the triclinic C$_6$H$_6$CdN$_{10}$O$_2$S (010) surface (No. 2) (outermost layer H, subsurface a half-occupied layer of H and O) was studied in r2SCAN+rVV10, where its outward shift δz of outer H atoms with respect to mid-slab equals -0.03 Å.
the wurtz-stannite Ag$_2$CdGeS$_4$ (110) surface (outermost layer Cd, subsurface S) was studied in r2SCAN meta-GGA, where its outward shift δz of outer Cd atoms with respect to mid-slab equals -0.73 Å.
The (0001) surface of Sb4S3 (R-3m) (ending in Sb over Sb and S) was studied in r2SCAN+rVV10, where its outward shift δz of outer Sb atoms with respect to mid-slab equals 0.13 Å.
Within r2SCAN meta-GGA, the orthorhombic NbRh (001) surface (No. 51) (outermost layer Nb, subsurface 2 Rh) is found to have an outward shift δz of outer Nb atoms with respect to mid-slab of -0.21 Å.
The (11-1) surface of C12H10MgO5S (C2/c) (ending in H (out of CH3) over H, half a plane of H, C, O, CO, CH2 (out of CH3) and MgH3) was studied in r2SCAN+rVV10, where its outward shift δz of outer H atoms with respect to mid-slab equals 0.05 Å.
the monoclinic Ca$_3$Au$_2$Ga$_4$ (001) surface (No. 12) (outermost layer CaGa, subsurface Au) was studied in r2SCAN meta-GGA, where its outward shift δz of outer Ca atoms with respect to mid-slab equals 0.08 Å and its outward shift δz of outer Ga atoms with respect to mid-slab equals -0.08 Å.
the orthorhombic SrCaZnAs$_2$ (010) surface (No. 36) (outermost layer Sr, subsurface As) was studied in r2SCAN+rVV10, where its outward shift δz of outer Sr atoms with respect to mid-slab equals -0.23 Å.
Within r2SCAN meta-GGA, the tetragonal BaMg$_2$Pt$_2$ (103) surface (No. 139) (outermost layer Mg, subsurface Pt) is found to have an outward shift δz of outer Mg atoms with respect to mid-slab of -0.09 Å.
the orthorhombic Zr$_4$CN (110) surface (No. 74) (outermost layer Zr$_4$CN, subsurface Zr$_4$CN) was studied in r2SCAN meta-GGA, where its outward shift δz of outer C atoms with respect to mid-slab equals 0.08 Å and its outward shift δz of outer N atoms with respect to mid-slab equals 0.05 Å.
Within r2SCAN meta-GGA, the (111) surface of SrCa3F8 (Pm-3m) (ending in 4 F over SrCa3) is found to have an outward shift δz of outer F atoms with respect to mid-slab of -0.01 Å.
Ni4ErB (10-11) (P6/mmm, #191) (outermost layer a half-occupied layer of Er, subsurface Ni) was studied in r2SCAN meta-GGA, where its outward shift δz of outer Er atoms with respect to mid-slab equals -0.09 Å.
the cubic strontium zirconium trioxide (210) surface (No. 221) (outermost layer a half-occupied layer of SrO, subsurface ZrO$_2$) was studied in r2SCAN meta-GGA, where its outward shift δz of outer Sr atoms with respect to mid-slab equals -0.46 Å and its outward shift δz of outer O atoms with respect to mid-slab equals -0.28 Å.
Ir3SmB2 (0001) (P6/mmm, #191) (outermost layer a half-occupied layer of SmB2, subsurface 3 Ir) was studied in r2SCAN meta-GGA, where its outward shift δz of outer Sm atoms with respect to mid-slab equals 0.02 Å and its outward shift δz of outer B atoms with respect to mid-slab equals -0.34 Å.
the triclinic CuZn$_2$(AsO$_4$)$_2$ (011) surface (No. 2) (outermost layer Zn, subsurface O) was studied in r2SCAN meta-GGA, where its outward shift δz of outer Zn atoms with respect to mid-slab equals -0.67 Å.
the tetragonal Ta$_4$WMn (100) surface (No. 123) (outermost layer a half-occupied layer of Ta$_2$Mn, subsurface Ta$_2$W) was studied in r2SCAN meta-GGA, where its outward shift δz of outer Ta atoms with respect to mid-slab equals -0.06 Å and its outward shift δz of outer Mn atoms with respect to mid-slab equals -0.43 Å.
the monoclinic La$_4$Co$_2$Sn$_5$ (20$\bar{1}$) surface (No. 12) (outermost layer a half-occupied layer of Sn, subsurface La) was studied in r2SCAN meta-GGA, where its outward shift δz of outer Sn atoms with respect to mid-slab equals -0.28 Å.
the rhombohedral Zr$_3$TiN$_4$ (01$\bar{1}$8) surface (No. 166) (outermost layer Zr$_3$TiN$_4$, subsurface Zr$_3$TiN$_4$) was studied in r2SCAN meta-GGA, where its outward shift δz of outer Zr atoms with respect to mid-slab equals -0.08 Å and its outward shift δz of outer Ti atoms with respect to mid-slab equals -0.25 Å.
the orthorhombic (NH$_4$)$_2$VOF$_4$ (010) surface (No. 33) (outermost layer H, subsurface H (out of NH$_2$), NH (out of NH$_2$) and F) was studied in r2SCAN+U+rVV10, where its outward shift δz of outer H atoms with respect to mid-slab equals -1.28 Å.
the orthorhombic HfTi$_2$N$_2$ (001) surface (No. 71) (outermost layer a half-occupied layer of Hf, subsurface N) was studied in r2SCAN meta-GGA, where its outward shift δz of outer Hf atoms with respect to mid-slab equals -0.21 Å.
Within r2SCAN meta-GGA, the tetragonal tricopper silicide (001) surface (No. 139) (outermost layer a half-occupied layer of CuSi, subsurface 2 Cu) is found to have an outward shift δz of outer Si atoms with respect to mid-slab of -0.32 Å and an outward shift δz of outer Cu atoms with respect to mid-slab of -0.16 Å.
Within r2SCAN+rVV10, the monoclinic KNdGeS$_4$ (10$\bar{4}$) surface (No. 4) (outermost layer K (out of K$_2$Nd$_2$Ge$_2$), subsurface S, a half-occupied layer of K$_2$Nd$_2$Ge$_2$, 3 S, S, 3 S, KNd$_2$Ge$_2$ (out of K$_2$Nd$_2$Ge$_2$) and 3 S) is found to have an outward shift δz of outer K atoms with respect to mid-slab of -0.19 Å.
The (100) surface of Heusler Pd2HfSn (Fm-3m) (ending in half a plane of Pd over HfSn) was studied in r2SCAN meta-GGA, where its outward shift δz of outer Pd atoms with respect to mid-slab equals -0.32 Å.
Within r2SCAN meta-GGA, the (111) surface of CaRh2B2 (Fddd) (ending in Ca over B) is found to have an outward shift δz of outer Ca atoms with respect to mid-slab of -0.05 Å.
Within r2SCAN meta-GGA, the (103) surface of CaPd5P2 (Immm) (ending in P over 2 Pd) is found to have an outward shift δz of outer P atoms with respect to mid-slab of -0.02 Å.
Within r2SCAN+rVV10, the cotunnite-type plumbous bromide (100) surface (No. 62) (outermost layer Br, subsurface Pb and Br) is found to have an outward shift δz of outer Br atoms with respect to mid-slab of 0.32 Å.
The (110) surface of EuGe2 (Cmmm) (ending in Ge over Eu) was studied in r2SCAN meta-GGA, where its outward shift δz of outer Ge atoms with respect to mid-slab equals -0.22 Å.
Within r2SCAN meta-GGA, the cubic Sc$_6$Al$_2$O (110) surface (No. 225) (outermost layer a half-occupied layer of Sc, subsurface Sc$_2$Al$_2$O) is found to have an outward shift δz of outer Sc atoms with respect to mid-slab of -0.10 Å.
the monoclinic AgVP$_2$S$_6$ (110) surface (No. 13) (outermost layer a half-occupied layer of S, subsurface S, Ag, P, a half-occupied layer of S and S) was studied in r2SCAN+rVV10, where its outward shift δz of outer S atoms with respect to mid-slab equals -0.08 Å.
Within r2SCAN meta-GGA, the (100) surface of KLi2BO3 (Pnma) (ending in K over O) is found to have an outward shift δz of outer K atoms with respect to mid-slab of -0.50 Å.
Within r2SCAN meta-GGA, the arsenopyrite iron arsenide sulfide (010) surface (outermost layer AsS, subsurface Fe) is found to have an outward shift δz of outer S atoms with respect to mid-slab of 0.03 Å and an outward shift δz of outer As atoms with respect to mid-slab of 0.03 Å.
The (010) surface of HgZn3Se4 (Pmn21) (ending in HgZnSe over Se) was studied in r2SCAN+rVV10, where its outward shift δz of outer Zn atoms with respect to mid-slab equals -0.61 Å, its outward shift δz of outer Hg atoms with respect to mid-slab equals -0.54 Å and its outward shift δz of outer Se atoms with respect to mid-slab equals 0.18 Å.
Within r2SCAN meta-GGA, the cubic Ni$_2$MnGa (100) surface (No. 225) (outermost layer a half-occupied layer of MnGa, subsurface 2 Ni) is found to have an outward shift δz of outer Mn atoms with respect to mid-slab of -0.03 Å and an outward shift δz of outer Ga atoms with respect to mid-slab of -0.16 Å.